Computed values

[HSEsol] Fe2Mo (P63/mmc): magnetization M = 1.9 μ_B/atom
[HSEsol] plutonium oxybromide (100) (P4/nmm), slab thickness = 4.0 Å: magnetization M = 1.7 μ_B/atom